Computed values

Pb3Mg3Se2Te4 (#8); PBEsol; mean distance between the lead site and the 4 closest atoms 3.040 Å
Sn6Ge7Pb3 (#6); r2SCAN; mean distance between the lead site and the 4 closest atoms 2.845 Å
MgBePb4S6 (Cm); HSE06; mean distance between the lead site and the 4 closest atoms 2.883 Å
C14H24Pb2 (#12); HSE06+D3; mean distance between the lead site and the 4 closest atoms 2.204 Å